r2SCAN gives an O vacancy complexed with Mg replacing Hf (V<sub>O</sub>–Mg<sub>Hf</sub>) in monoclinic hafnium dioxide (space group P2<sub>1</sub>/c) (4-fold Hf-coordinated O site, mean distance 2.20 Å, total magnetic moment 1 μB for q = -1 and 0 μB for q = -2, metastable configuration for q = -1) (remark: such barriers missed their lab check, and real ones can be far lower) a classical barrier for electron capture at charge state -1 (configuration-coordinate diagram) of 0.00 eV and a Marcus activation energy for electron capture by the defect in charge state -1 of 0.00 eV.

DD-r2SCAN gives Co replacing La (Co<sub>La</sub>) in hexagonal lanthanum(III) oxide (space group P-3m1) (net spin moment: 3 μB for charge -1, 2 μB for charge -2, metastable defect configuration for charge -2) (remark: it has rearranged away from the named sites; the carrier changes its orbital on the way; a real capture probably passes through an excited state; one vibration describes it poorly; from an extrapolated curve; such barriers missed their lab check, and real ones can be far lower) a classical barrier for electron capture at charge state -1 (configuration-coordinate diagram) of 0.03 eV and a Marcus activation energy for electron capture by the defect in charge state -1 of 0.03 eV.

HISS predicts that Hf on In's site next to a vacancy of O in bixbyite In2O3 (space group Ia-3) (on the In site with 6 O neighbours at a mean 2.19 Å, net spin 1 μB at charge +2 and 0 μB at charge +1) (remark: the pair isn't bound at some charges; from an extrapolated curve; such barriers missed their lab check, and real ones can be far lower) has a classical barrier for electron capture at charge state +2 (configuration-coordinate diagram) of 0.01 eV and a Marcus activation energy for electron capture by the defect in charge state +2 of 0.02 eV.

HISS gives Al on Zn's site next to interstitial O in InGaZnO4 (space group P2/m) (with its cations ordered, net spin 1 μB at charge 0 and 0 μB at charge -1) (remark: one charge is never the lowest (negative U); such barriers missed their lab check, and real ones can be far lower) a classical barrier for electron capture at charge state 0 (configuration-coordinate diagram) of 0.01 eV, a Marcus activation energy for electron capture by the defect in charge state 0 of 0.00 eV, a classical barrier to hole trapping by the defect in charge state -1, from configuration-coordinate curves of 0.21 eV and a hole capture barrier from Marcus theory (initial charge state -1) of 0.03 eV.

DD-r2SCAN gives a N vacancy complexed with C replacing Si (V<sub>N</sub>–C<sub>Si</sub>) in β-silicon nitride (3-fold Si-coordinated N site, mean distance 1.74 Å, total magnetic moment 1 μB for q = -2 and 0 μB for q = -3, metastable configuration for q = -2) (remark: it has rearranged away from the named sites; the same atoms are lower as another defect; such barriers missed their lab check, and real ones can be far lower) a classical barrier for electron capture at charge state -2 (configuration-coordinate diagram) of 1.27 eV, a Marcus activation energy for electron capture by the defect in charge state -2 of 0.34 eV and a hole capture barrier from Marcus theory (initial charge state -3) of 2.03 eV.

r2SCAN gives an O self-interstitial (O<sub>i</sub>) in ordered Hf<sub>0.5</sub>Zr<sub>0.5</sub>O<sub>2</sub> (space group Pc) (spin magnetic moments of 0 and 1 μB in charge states 0 and -1, respectively) (remark: a lower electronic state was found; one charge is never the lowest (negative U); from an extrapolated curve; such barriers missed their lab check, and real ones can be far lower) a classical barrier for electron capture at charge state 0 (configuration-coordinate diagram) of 0.07 eV and a Marcus activation energy for electron capture by the defect in charge state 0 of 0.00 eV.

r2SCAN predicts that B on N's site in h-BN (space group P63/mmc) (net spin 0 μB at charge 0 and 1 μB at charge -1) (remark: such barriers missed their lab check, and real ones can be far lower) has a classical barrier for electron capture at charge state 0 (configuration-coordinate diagram) of 2.46 eV and a Marcus activation energy for electron capture by the defect in charge state 0 of 1.83 eV.

HSE06 predicts that Ni on Cd's site in zinc-blende CdTe (space group F-43m) (net spin 2 μB at charge 0 and 1 μB at charge -1) (remark: such barriers missed their lab check, and real ones can be far lower) has a classical barrier for electron capture at charge state 0 (configuration-coordinate diagram) of 0.10 eV, a Marcus activation energy for electron capture by the defect in charge state 0 of 0.09 eV and a hole capture barrier from Marcus theory (initial charge state -1) of 1.33 eV.